Simulation summary

[optB88-vdW] cubic Sn3PbTe4 (Pm-3m): enthalpy of mixing ΔH_mix from the Fm-3m end members PbTe and SnTe = 2.268 meV atom⁻¹
[DFT-PBEsol] tetragonal SnPbTe2 (P4/mmm): enthalpy of mixing ΔH_mix from the Fm-3m end members PbTe and SnTe = 6.880 meV atom⁻¹